## the third transition state in the aqueous cleavage of the Si-N bond of Si(OH)3-NHSiH3 (a cluster model of silicon nitride) by acid hydrolysis with H3O⁺, 3 further explicit waters, etchant at 1 mol/L, associative path; at this point: Si-N breaks
ωB97M-V/SMD//B3LYP-D4 results
Si-N Wiberg bond order (bond to the leaving group): 0.23
IAO partial charge of the central Si: 1.89 e
charge of the departing N atom in the intrinsic atomic orbital basis: -0.98 e

## gaseous ZrClI, name: chloroiodozirconium
ωB97M-V//ωB97X-D3(BJ) results
remark: a ground state's spin is unsure
energy change of the anion on relaxation from the neutral geometry: -0.16 eV

## zinc telluride (ZnTe) (F-43m), slip by 1/2[110] on the (001) plane, between atomic planes 1.53 Å apart
PBEsol on r²SCAN geometries results
remark: not checked against measurements
unstable SFE with out-of-plane relaxation only: 1379 mJ/m²

## SbCl2⁻ formation through loss of neutral SH in DEA to gaseous SbCl2(SH)
ωB97M-V//ωB97X-D3(BJ) results
remark: not checked against measurements; a ground state's spin is unsure
thermodynamic energy threshold E_thr at 0 K: 0.67 eV

## a-InGaZnO (In:Ga:Zn = 2:2:1), Ga atom (bonded to 4 O; 3.27 Å from the defect) at interstitial H (charge +1; as a hydroxyl; nearest metals Ga at 2.4 Å, In at 2.6 Å, In at 2.7 Å, In at 3.0 Å and Ga at 3.3 Å)
r²SCAN results
remark: such values missed their lab check; a learned potential made the glass; includes a lasting rearrangement of the glass
quadrupole interaction constant C_Q of the ⁷¹Ga nucleus: 14.5 MHz
EFG asymmetry parameter η: 0.81

## Sr3Tl5 (Cmcm), r2SCAN structure, axes b < a < c
HSE results
average Fermi velocity: 5.29 ×10⁵ m/s

## Rh(acac)(CO)2/O3 thermal ALD process for Rh on Rh(111), doses: 10 Pa for 2 s then 100 Pa for 10 s, with 5 s purges, acac: acetylacetonate
a mean-field microkinetic model on optB88-vdW//rev-vdW-DF2 (worse than guessing on published processes) results
remark: this model missed its lab check; the model has no sink for the precursor's carbon, so any that stays limits growth; no growth of Rh, with solid RhO2 favoured; that may be false, as this functional puts deposition too far uphill
net Rh GPC at 100 °C: 0.00 atoms/nm²

## amorphous HfO2 (6.7 OH/nm²) after the reaction Mo(CO)6 → Mo(CO)5* + CO, H2 adsorbed, 1.19 nm² cell
HSE06-D3(BJ)//r²SCAN+rVV10 results
remark: not checked against measurements; one patch of a glass that a learned potential made
molecular E_ads, negative for exothermic adsorption: -0.14 eV

## anatase TiO2:Mg,W (1 Mg and 1 W at Ti sites, 8-formula-unit cell), lowest arrangement found, stress-free
LDA results
remark: the same calculation in r2SCAN+rVV10 missed its lab check; these methods wrongly put other TiO2 phases below rutile
relative phase energy E − E(rutile): -41.4 meV per formula unit

## dissociation of adsorbed Mo((CH3)3CN) into Mo* and (CH3)3CN* on Mo(110)
optB88-vdW//rev-vdW-DF2 results
remark: this method puts whole depositions too far uphill; a bond is so stretched that an adsorbate may be little more than its pieces; a ligand is bound by another atom than usual
reaction energy with each species adsorbed separately: -0.13 eV

## titanium(III) nitride (TiN) (Fm-3m), (601) surface plane, unreconstructed, vicinal to (100)
RPBE on rescaled PBEsol geometries results
remark: not checked against measurements
electron work function: 2.78 eV
experiment: TiN (Fm-3m): work function = 3.75 eV

## fragmentation of gaseous TiCl(NH2)2 into TiCl(NH2) and NH2⁻ upon electron capture
B2GP-PLYP-D3(BJ)//ωB97X-D3(BJ) results
remark: not checked against measurements
thermodynamic energy threshold E_thr at 0 K: 3.38 eV

## wurtzite aluminium nitride, H_i–O_N complex, charge 0
r²SCAN results
remark: such values missed their lab check, which had only other elements
initial-state E_B(defective) − E_B(pristine) for Al 2p, averaged over 2 atoms 1.5 Å from the defect center: 0.46 eV
initial-state E_B(defective) − E_B(pristine) for Al 2p, averaged over 2 atoms 2.6 Å from the defect center: 0.47 eV
aluminum 2p initial-state core-level shift (CLS) in binding energy with respect to the pristine crystal, for the one atom with the lower value among 2 inequivalent types 2.7 Å from the center of the defect: -0.04 eV
Al 2p BE(defective) − BE(pristine), initial state only, single atom, higher-valued of 2 kinds of site at 2.7 Å from the defect centre: 0.03 eV
initial-state E_B(defective) − E_B(pristine) for Al 2p, averaged over 2 atoms 3.6 Å from the defect center: -0.01 eV
initial-state ΔBE(Al 2p) vs. defect-free crystal (single atom at r = 4.2 Å from defect center): -0.18 eV

## amorphous phase of Al2O3, reaction Al-O + H2O → Al-OH + H-O of one molecule with one Al-O bond, at one 1.95 Å bond picked as typical, with the attacked Al bonded to 5 O, and the leaving O to 3 Al at angles of 98° and 121° to the bond
r²SCAN+rVV10 results
remark: barely checked against measurements; a learned potential made the glass; other bonds change too; probably about 0.2 eV too low, to judge by coupled cluster on molecules; the search is unsure in glasses with a metal; includes a lasting rearrangement of the glass
energy of the transition state with respect to the separated reactants (free molecule and glass): 2.08 eV

## isolated Cr atom on a suspended pristine 1H-MoS2 monolayer
rev-vdW-DF2 on r²SCAN+rVV10 geometries results
remark: the same calculation in r2SCAN+rVV10 missed its lab check
binding energy at the most stable site, relative to the free atom (positive = bound): 1.38 eV
penetration transition-state energy vs. free atom: 0.78 eV

## a-InGaZnO (In:Ga:Zn = 4:1:1), O atom (bonded to 4 In; 3.60 Å from the defect) at an O vacancy (charge 0; the missing O was bonded to 1 In and 2 Ga; nearest metals Ga at 1.4 Å, In at 1.9 Å, Ga at 2.0 Å, In at 3.5 Å and In at 3.6 Å)
HSE06 on r²SCAN geometries results
remark: such values missed their lab check; a learned potential made the glass; the sign means little, as η is near 1
oxygen-17 quadrupolar coupling C_Q: 1.84 MHz

## clean 2×1-reconstructed Si(001) surface containing rebonded SB steps, reaction AsH3(g) → AsH2* + H* (dissociative adsorption) at two neighbouring rebonded atoms at a step's foot (bare Si and bare Si), 4.73 nm² cell
transition-state theory on RPBE//r²SCAN+rVV10 results
remark: r2SCAN+rVV10 missed its lab check on barriers; the steps were kept buckled, though a level form with spins is lower in some methods
log10(rate/s⁻¹) per free site from the gas at 1 Torr, 400 °C: 1.5
log10(rate/s⁻¹) per free site from the gas at 1 Torr, 600 °C: 1.8
log10(rate/s⁻¹) per free site from the gas at 1 Torr, 800 °C: 2.0
log10(rate/s⁻¹) per free site from the gas at 1 Torr, 1000 °C: 2.2

## OH-terminated a-WO3 (4.1 OH/nm²) as a model for tungsten native oxide, inhibitor layer of trimethoxy(propyl)silane (bound by Si(nPr)(OMe)3 + H* → SiC5H13O2* + CH4O), 1.46 nm² cell
r²SCAN+rVV10 results
remark: this method missed its lab check on layers' densities and losses; one patch of a glass that a learned potential made
areal density at saturation (limit: no sites left, or further molecules bound more than 1.0 eV less strongly than the first): 2.0 molecules per nm²

## gaseous ZrCl3(Me-amd), name: trichloro(N,N'-dimethylacetamidinato)zirconium
binary-encounter-Bethe (BEB) theory on Hartree-Fock orbitals with an ωB97M-V threshold results
remark: not checked against measurements; Hartree-Fock's electronic state may differ from DFT's
total ionization cross section at an incident electron energy of 10 eV: 0.201 Å²
total ionization cross section at an incident electron energy of 12 eV: 0.549 Å²
total ionization cross section at an incident electron energy of 15 eV: 3.03 Å²
total ionization cross section at an incident electron energy of 20 eV: 8.72 Å²
total ionization cross section at an incident electron energy of 30 eV: 17.1 Å²
total ionization cross section at an incident electron energy of 50 eV: 24.2 Å²

## a-HfO2/a-SiO2 MIM structure (TiN(001) electrodes, added O dose of 1.7 × 10¹⁴ atoms/cm²), O atom (bonded to 3 Hf at 2.01 to 2.36 Å; 2.8 Å from the defect's centre; 4.3 Å into the amorphous HfO2 from the electrode's outer plane) at C on O's site (2.1 Å into the amorphous HfO2 from the electrode's outer plane) in a stack
r²SCAN results
remark: one small model of the interface; includes a wider rearrangement of the stack
q_Bader(O) in the ground state: -1.32 e
number of electrons gained by the core-ionized atom in bands within ~1 eV of E_F: 0.00

## reaction [In(OH)(H2O)5]²⁺ ⇌ [In(OH)2(H2O)4]⁺ + H⁺ in aqueous solution
PBE0-D3(BJ)/SMD//B3LYP-D4 with 12 explicit outer waters results
remark: the same calculation in ωB97M-V/SMD missed its lab check; the method's mean absolute error on like measurements is 2.2 log units
acid dissociation constant (pKa) at 25 °C: 1.4

## reaction H2* → 2 H* on Si-terminated HfSi(210) (axes b < c < a)
RPBE//rev-vdW-DF2 results
remark: not checked against measurements
reaction energy with each species adsorbed separately: 0.03 eV

## a 5-layer stack of MoS2 in AbA BcB CaC AbA BaB stacking, sites lettered from the bottom, anions in capitals
LDA results
remark: not checked against measurements; the LDA lacks long-range dispersion
binding energy per interface between layers: 12.67 meV/Å^2

## amorphous ternary oxide containing indium and gallium in a mole ratio of 1 to 5, H atom (neighbours Ga at 1.57 Å (which has 3 O), In at 2.10 Å (5 O); nearest O at 2.56 and 2.56 Å) at an O vacancy holding one H (charge 0; as H on metal; the missing O was bonded to 1 In and 2 Ga; nearest metals Ga at 1.8 Å, In at 2.1 Å, Ga at 2.7 Å, Ga at 3.5 Å and Ga at 3.6 Å)
r²SCAN results
remark: not checked against measurements; a learned potential made the glass; it may ionize in a larger cell; this form is never the stable one in HSE06
¹H isotropic hyperfine coupling constant: 14.9 MHz
¹H HFCC (smallest-magnitude principal component): 13.9 MHz
principal value of A(¹H) with the second-largest magnitude: 14.2 MHz
largest-magnitude principal value of the ¹H hyperfine tensor: 16.6 MHz

## clean CoSi2(111) surface with Si–Co–Si trilayer termination, C atom (in C5MoO5; bonded to O and Mo; one of 5 alike) of reacted Mo(CO)6 (split into C5MoO5 (on Co and Si) and CO (on Co)), coverage 0.91 per nm²
PBEsol ΔSCF on r²SCAN+rVV10 geometries results
remark: not checked against measurements; other products may be lower
C 1s core-level shift (work function of the adsorbate-free surface added) with respect to C bound to O and Mo in gaseous molybdenum hexacarbonyl: -2.12 eV

## AlH2F on Al/Co-terminated CoAl(110)
RPBE//rev-vdW-DF2 results
remark: the same calculation in rev-vdW-DF2 missed its lab check on binding energies
ΔG of adsorption at 200 °C and a pressure of 10 Pa, harmonic adsorbate model: -1.75 eV
ΔG of adsorption at 300 °C and a pressure of 10 Pa, harmonic adsorbate model: -1.52 eV
ΔG of adsorption at 400 °C and a pressure of 10 Pa, harmonic adsorbate model: -1.28 eV

## polar orthorhombic (Pca21) ZrO2 with uncompensated vacancies on 1.56% of the O sites, stress-free, Zr32O63 cell, uniform polarization reversal with the polar and spacer layers swapping roles
r²SCAN+rVV10 results
remark: not checked against measurements
ferroelectric switching barrier: 41.4 meV per formula unit
energy difference between the reversed and initial states at fixed dopant positions: 7.8 meV per formula unit
half the switched polarization along c: 54.4 μC/cm²

## ZnInGaO4 (R3m), Sn on In's site, ordered model, charge +1, no free-carrier scattering, 1e20 defects/cm³
r²SCAN + T-matrix and Boltzmann transport results
remark: this method missed its lab check on dopants that give free carriers; the defect's scattering is probably a little low; the real, disordered material conducts heat much less well
mode-averaged phonon-defect scattering rate at ν = 0.5 THz: 0.0028 ns⁻¹
mode-averaged phonon-defect scattering rate at ν = 1 THz: 0.038 ns⁻¹
mode-averaged phonon-defect scattering rate at ν = 1.5 THz: 0.16 ns⁻¹
mode-averaged phonon-defect scattering rate at ν = 2 THz: 0.45 ns⁻¹
mode-averaged phonon-defect scattering rate at ν = 3 THz: 28 ns⁻¹
mode-averaged phonon-defect scattering rate at ν = 4 THz: 9.3 ns⁻¹

## clean Mo(110) vs. amorphous SiO2 with 4.1 OH/nm², initial uptake of MoO2Cl2 after the inhibitor pivalic acid (100 Pa; a layer with a one-molecule gap in each cell wherever it stays), precursor at 10 Pa
transition-state theory on r²SCAN+rVV10 (no better than guessing on published processes) results
remark: this method missed its lab check on sticking probabilities; first steps on ideal surfaces, not a film's selectivity; one patch of a glass that a learned potential made; the slab has a lower form; this approach missed its lab check on selectivity
log10(R_Mo(110)/R_SiO2) for uptake at 250 °C: 5.2

## Lu-doped polar orthorhombic ZrO2 (Pca2₁) with Lu on 6.25% of cation sites and charge-compensating vacancies on 1.56% of O sites, (001) film at +2% biaxial strain, one quasi-random Zr30Lu2O63 cell
r²SCAN+rVV10 results
remark: not checked against measurements
unit-cell edge length a: 5.380 Å
b: 5.172 Å
unit-cell dimension along the c axis: 5.046 Å

## SrAuSi3 (I4mm), r2SCAN structure
LAK results
average Fermi velocity: 9.91 ×10⁵ m/s

## (101) facet of SiO2 in the α-cristobalite phase capped with 4.9 NH2 per nm², Si atom (in C3H9Si; bonded to 3 C, and to N of the surface) of the adsorbed product of the step N-H* + SiMe3(NMe2) → N-SiMe3* + HNMe2, coverage 0.61 per nm²
PBEsol ΔSCF on r²SCAN+rVV10 geometries results
remark: its lab check passed, but had no case like this; one of several forms of this termination; the surface is metastable, as it has a lower form; the product may have lower forms
E_B(Si 2p3/2) (adsorbate-free surface E_vac = 0, calibrated to one experimental line): 104.94 eV
ΔBE(Si 2p3/2) vs. the substrate peak: -1.86 eV